Simulation summary

TASK run on near-interface Ge vacancy in SiO2/Si0.5Ge0.5(001) (Si0.5Ge0.5 pseudomorphic to Si), 2.0 Å into the Si0.5Ge0.5 from interface 2, at a site bonded to 1 Ge + 3 Si (remark: one site in one model; one charge is only metastable; the defect moves or rebonds away from this site; not converged with the cell's size; the same calculation in HSE06 missed its lab check) finished: trap energy ET − EV for the +2/+1 transition, with respect to the Si0.5Ge0.5 valence band = -0.86 eV